{"compound": "BiIn3Te2", "space_group": "I4/mmm, no. 139", "system": "(211) slab", "method": "r²SCAN+rVV10", "E_surf [J m-2]": 0.51}
{"compound": "olivine-type LiInSiO4", "method": "DFT (r2SCAN)", "bulk modulus B [GPa]": 112}
{"compound": "Ta2NbC3", "space_group": "P63/mmc, no. 194", "method": "DFT (r2SCAN)", "enthalpy of formation [eV/atom]": -0.67}
{"compound": "ZnSiBi2", "space_group": "I-42d, no. 122", "method": "DFT (r2SCAN)", "enthalpy of formation [eV/atom]": 0.19}
{"compound": "ThNbN3", "space_group": "Cmcm, no. 63", "method": "DFT (r2SCAN)", "enthalpy of formation [eV/atom]": -1.55}
{"compound": "CsK2Sb2Br9", "space_group": "P-3m1", "method": "r²SCAN+rVV10", "magnetic moment [Bohr magnetons per atom]": 0.00}
{"compound": "Ge3Te4", "space_group": "R-3m, no. 166", "method": "DFT (r2SCAN)", "crystallographic density Dx [g/cm3]": 6.16, "decomposition energy (negative if stable) [meV per atom]": 50, "DOS(EF) [per eV per atom]": 0.60}
{"compound": "sillenite-type Bi12GeO20", "system": "magnesium in an interstitial position", "method": "r²SCAN, against HSE06's band edges", "distance of the deepest charge transition level from the closer band edge [eV]": 0.57}
{"compound": "K3NaSe2", "space_group": "Ibam", "method": "r²SCAN+rVV10", "shallow-donor binding energy in the hydrogenic effective-mass approximation [meV]": 93.1, "aB* of a hydrogen-like donor [angstrom]": 10.7, "static relative permittivity εr screening a point charge": 7.8}
{"compound": "GdMgPt", "space_group": "P-62m, no. 189", "system": "(11-20) slab", "method": "DFT (r2SCAN)", "E_surf [J m-2]": 1.06}
{"compound": "Li2Ni3Sb2", "space_group": "R3m, no. 160", "method": "DFT (r2SCAN)", "V/N [Å^3/atom]": 14.6}
{"compound": "wurtzite-kesterite Ag2ZnSiS4", "system": "pair: Ag Zn", "method": "PET-MAD, in a cluster expansion on structures that the potential relaxed and DFT didn't", "ordering energy ΔE_ord (CE trained on ML potential energies) [meV per atom]": 27}